Simulation summary

crystal & symmetry & theory & spin moment of Pt [μB] \\
\hline
Pt & Fm$\bar{3}$m, no. 225 & revPBE & 0.00 \\